Calculated properties

Formula	Symmetry	System	Method	Remark	Result
SnTe₄Y₂ (0 0 1)	C2/m	d_slab = 13.5 Å	HSE12s+SOC	-	calculated E_g^dir 1.274 eV
OPb₂Ti₆ (10-10)	P-3m1	d_slab = 10.3 Å	r2SCAN+rVV10	-	mean density of states in a window of roughly ±0.2 eV centred on E_F 1.021 states/eV per atom
Ni₂Si₂TaTi	Amm2	neutral vacant Ti site, 24-atom supercell, elemental reference states	r2SCAN+SOC	doubtful: it includes the strain energy of another functional's geometry	formation energy 2.9 eV
NNp₂Sb (11-20)	R-3m	d_slab = 10.0 Å	MACE-MPA-0 (machine-learned potential)	-	surface formation energy 1.0 J/m²
C₃Nb₅Ta	R3	neutral Ta interstitial, 36-atom supercell, elemental reference states	r²SCAN	-	formation energy 7.2 eV
Zr2Sn	I4/mmm	neutral Sn vacancy, 27-atom cell	GAM	doubtful: the average over energy may be far from the value at the Fermi level itself, and can even change the other way	mean density of states in a window of roughly ±0.4 eV centred on E_F 0.829 states/eV per atom
CdEuSn	P6₃mc	-	HSE	-	spin polarisation near the Fermi level 35.88 %; maximum local spin moment 6.990 μ_B
CdMg₂Te₆Zn₃	P1	Au on the Mg site (site 2 of 2), 1-in-4 replacement	HSE	-	calculated largest eigenvalue gap in the neighborhood of the Fermi level 1.671 eV; calculated E_gap (HOMO-LUMO) 0.000 eV
BaFO₂	R3m	neutral vacant F site, 32-atom supercell, elemental reference states	SevenNet-0 (machine-learned potential)	-	formation energy 2.3 eV
Al₂InN₄Sc	Pmm2	-	GGA-PBEsol	-	calculated largest eigenvalue gap in the neighborhood of the Fermi level 1.655 eV; calculated E_gap (HOMO-LUMO) 1.655 eV
Ge₃Ni₅	P6₃/mcm	Al on the Ge site, 1-in-12 replacement	GGA-PBEsol	-	ΔE_sub -0.6 eV
Mo₄Nb₂W₃ (11-20)	P-3m1	d_slab = 6.7 Å	HSEsol	doubtful: it includes the strain energy of another functional's geometry	surface formation energy 3.6 J/m²
Ba₂SrZn	-	(110) film, t ≈ 8 Å, outermost Ba atoms replaced with Ca	vdW-DF2	-	vacuum work function 3.0 eV
N₅Ti₂VZr₂	R-3m	Na on the Zr site, 1-in-8 replacement	GGA-PBEsol	doubtful: the cells may differ in a second way, such as a distortion that only some of them made, so their differences needn't come from the stated change	ΔE_sub 2.4 eV
SrB2PtO6	R-3	-	HISS	-	calculated largest eigenvalue gap in the neighborhood of the Fermi level 5.172 eV; calculated E_gap (HOMO-LUMO) 5.172 eV
B₂NP	Pmn2₁	-	r2SCAN+D3(BJ)-ATM	-	effective mass of electrons 0.62 m₀
Ir₂Pt (0001)	P-3m1	d_slab = 13.4 Å	HISS	doubtful: it includes the strain energy of another functional's geometry	surface formation energy 3.3 J/m²
Ba4PdCuZn2	P-6m2	(11-20) surface, 11.2 Å film	r2SCAN+rVV10	-	surface formation energy 0.6 J/m²
ThCr2Si2-type Co₂RbSe₂ (1 0 1)	I4/mmm	d_slab = 11.0 Å	HSE03	-	maximum local spin moment 2.368 μ_B
Cs₂H₂Pd	Pnnm	neutral vacant Pd site, 30-atom supercell, elemental reference states	PET-OMat-S+D3(BJ) (machine-learned potential)	-	formation energy 0.7 eV
YCuPbS3	Pnma	Bi substituting for Pb, 1 in 8	r²SCAN	-	ΔE_sub 1.9 eV
tungsten diarsenide (WAs₂)	C2/m	Br on the As site (6-fold site), 4.17% Br substitution	r²SCAN	-	lattice parameter along the a axis 9.159 angstrom; unit cell dimension b 3.381 angstrom; c lattice constant 7.649 angstrom; average nearest-neighbor distance at the 6-coordinate dopant site 2.745 angstrom; lattice volume change on a per-atom basis 1.390 %
Ni₆Sc₂Si	C2/m	-	r²SCAN	-	formation enthalpy -0.5 eV per atom
V2Sn3S10	C2/m	sheet, 2 layers	LDA	doubtful	vacuum work function 6.1 eV